PBE+U predicts that ZrNiKF7 [Cmcm] has a volume of 14.7 Å³ per atom.
r2SCAN meta-GGA predicts that Hf3C2 [P63/mmc] (at a pressure of 1.5 GPa) has a volume of 14.9 Å³ per atom.